| Formula | Symmetry | Method | Magnetic moment [μB/atom] |
|---|---|---|---|
| Ga2PtFe | No. 4 | r2SCAN | 0.57 |
| VReFeSi | F-43m | r2SCAN | 0.00 |